DFT results

Wulff-shaped particle of rock salt (Fm-3m) ZnO, chemical potential of water -1.0 eV, referenced to the energy of a free H2O molecule at 0 K, from bulk and surface energies alone
functional: r²SCAN on r²SCAN+rVV10 geometries
remark: the same calculation in r2SCAN+rVV10 missed its lab check; rough under about 2 nm
equivalent sphere diameter below which it is more stable than the wurtzite (P63mc) phase (at that phase's density): 0.50 nm